First-principles data

At the transition-state theory on rev-vdW-DF2//r²SCAN+rVV10 (no better than guessing on published processes) level, the initial uptake of bis(cyclopentadienyl)ruthenium after the inhibitor 3-hexyne (100 Pa; a layer with a one-molecule gap in each cell wherever it stays) on clean Cu(111) vs. methylated amorphous SiO2 as a proxy for SiOCH, with Si-CH3 and OH densities of 2.8 and 1.4 nm⁻² (precursor supplied at 10 Pa) (remark: this method missed its lab check on sticking probabilities; first steps on ideal surfaces, not a film's selectivity; one patch of a glass that a learned potential made; the slab may have a lower form; this approach missed its lab check on selectivity; uptake on Cu(111) is rough; uptake on SiOCH may be too low) shows a log10 of the ratio of the uptake rate on Cu(111) to that on SiOCH at 150 °C of 14.1, a log10 of the ratio of the uptake rate on Cu(111) to that on SiOCH at 250 °C of 8.3 and a log10 of the ratio of the uptake rate on Cu(111) to that on SiOCH at 350 °C of 8.5.